P4W in C2/c, Te substituting for P (Te_P) (next to 2 P and 2 W), 1/24 substitution by r2SCAN+SOC => average DOS within approximately ±0.4 eV of the Fermi level 0.194 states/eV per atom
Pt4SSe4Te3 in Pm by r2SCAN+D3(BJ) => mean interlayer distance 10.33 Å
akimotoite (MgO3Si) in R-3, H substituting for O (H_O), 1/42 substitution by GGA-PBEsol (remark: doubtful: the cell isn't fully relaxed) => net spin magnetisation per cell 1 Bohr magnetons, highest spin moment of any atom 0.106 Bohr magnetons
Ni8Sb in I4/mmm, (101)-oriented surface, 12.9 Å slab by GGA-PBEsol => WF 4.77 eV
LuNiAl2 in Cmcm, (110) surface, 11.1 Å film by r2SCAN+rVV10 => WF 4.65 eV
stannite Cu2SiTe4Zn in I-42m, Cr substituting for Zn (Cr_Zn), 1/4 substitution by PBEsol+DMFT => largest paramagnetic-state d-shell local moment at long times 4.600 Bohr magnetons, largest instantaneous d-shell magnetic moment 4.648 Bohr magnetons
MgS2Zn in Pna21, I substituting for S (I_S) (site 2 of 2), 1/16 substitution by GGA-PBEsol => calculated largest energy gap near the Fermi level 2.570 eV, calculated energy gap between occupied and unoccupied states 0.000 eV
CuSn2 in Fm-3m, (111) surface, 18.5 Å film by OFR2 => average DOS within approximately ±0.2 eV of the Fermi level 0.452 states/eV per atom